Simulation summary

Calculations on triclinic RhSi3P3 in P1 with r2SCAN yield an energy separation between the two highest valence bands of 0.35 eV.

Calculations on Ba2Ag5Al4Ge in Amm2 with r2SCAN yield a number of electrons in occupied 5p states per Ba atom of 6.0, a mean energy of the filled barium 5p states measured from the Fermi level of -14.04 eV, a number of electrons in occupied 4d states per Ag atom of 9.8, a mean energy of the filled silver 4d states measured from the Fermi level of -5.45 eV, a number of electrons in occupied 3p states per Al atom of 2.7 and a mean energy of the filled aluminum 3p states measured from the Fermi level of -3.21 eV.

With r2SCAN, we obtain for tetragonal Al8Co4Y in I4/mmm a lightness (L*) of 73, a color coordinate a* of 3, a yellowness (b*) of -3 and a CIE 1976 a,b chroma of 5.

With r2SCAN+rVV10, we obtain for triclinic TcHF6 in P-1 a number of electrons in occupied 4d states per Tc atom of 4.3, an occupied Tc 4d band centre relative to the VBM of -4.53 eV, a number of electrons in occupied 1s states per H atom of 0.3, an occupied H 1s band centre relative to the VBM of -8.79 eV, a number of electrons in occupied 2p states per F atom of 5.5 and an occupied F 2p band centre relative to the VBM of -4.20 eV.

Calculations on tetragonal BeMgTe2 in P-4m2 with r2SCAN+rVV10 yield an atomic volume of 28 A^3/atom.

Calculations on trigonal GaNi6Hf2 in P-3m1 with r2SCAN yield a size of the Ni NMR quadrupolar coupling CQ of 9.24 MHz, a highest Ni NQR frequency of 5.12 MHz, an electric field gradient Vzz at Ga of -5.85 ×10²¹ V/m², a (Vxx − Vyy)/Vzz at the Ga site of 0.00, a size of the Ga NMR quadrupolar coupling CQ of 24.2 MHz and a highest Ga NQR frequency of 12.1 MHz.

With r2SCAN+rVV10, we obtain for LiTeO2Cl in P21/m a hole density-of-states effective mass of 4.6 m0, a valence-band effective DOS at room temperature of 2.4e+20 per cm³ and an energy separation between the two highest valence bands of 0.46 eV.

With r2SCAN+rVV10, we obtain for the 119Sn Mössbauer spectrum of monoclinic Sn2KI6 in C2/m a Sn Mössbauer isomer shift with respect to CaSnO3 or SnO2 of 3.08 mm/s, a quadrupole splitting ΔEQ of Sn of 0.36 mm/s, an electric field gradient Vzz at Sn of -4.22 ×10²¹ V/m² and a (Vxx − Vyy)/Vzz at the Sn site of 0.37.

Calculations on La3AgAl3Ge2 in P-62m with r2SCAN yield a bulk elastic modulus of 71 GPa.

With r2SCAN, we obtain for rhombohedral Zr3PuCa4N8 in R-3m a minimum zirconium–nitrogen bond distance d_min of 2.26 angstrom, a minimum plutonium–nitrogen bond distance d_min of 2.32 angstrom and a minimum calcium–nitrogen bond distance d_min of 2.48 angstrom.

With r2SCAN+rVV10, we obtain for triclinic C24H10Br2F8N4 in P-1 a conduction-band effective mass 30° off the bc-plane normal of 7.3 m0, an effective mass mn* for electrons 6° away from [11−1] of 24 m0 and an effective mass mn* for electrons 13° away from [011] of 42 m0.

With r2SCAN, we obtain for rhombohedral Zn8AgCa3 in R3m a nearest-neighbour Zn–Zn distance of 2.65 angstrom, a minimum calcium–zinc bond distance d_min of 3.07 angstrom and a minimum silver–zinc bond distance d_min of 3.10 angstrom.